Computed values

When the (110) surface of tetragonal Pd3As [I-4] (outermost layer 2 Pd, subsurface PdAs) is calculated with r2SCAN meta-GGA, the WF is 4.8 eV.
We ran r2SCAN meta-GGA on the (001) surface of orthorhombic Ca3Ag4Ge4 [Immm] (outermost layer half a layer of Ca, subsurface 2 Ag) and found that its WF is 3.4 eV.
When the (100) surface of tetragonal Pd5AlSi [P4/mmm] (outermost layer Pd3Si, subsurface Pd2Al) is calculated with r2SCAN meta-GGA, the WF is 4.9 eV.
When the (101) surface of TaCo4Ga3 [I4/mmm] (ending in Ga over Co, Ga, Co and Ta) is calculated with r2SCAN meta-GGA, the WF is 4.7 eV.